{"formula": "LaY2LuO6 (11-20)", "sg": "P3m1, #156", "case": "7.4 Å film", "xc": "HSE06@PBE", "computed bandgap energy [eV]": 4.27}
{"formula": "GaAl2Sb2As (100)", "sg": "Imm2, #44", "case": "4.3 Å film", "xc": "r2SCAN meta-GGA", "computed bandgap energy [eV]": 1.81}